* ZnNi5 (Cmmm): hybrid DFT (HSE06) (remark: doubtful: it includes the strain energy of another functional's geometry) formation energy -0.09 eV per atom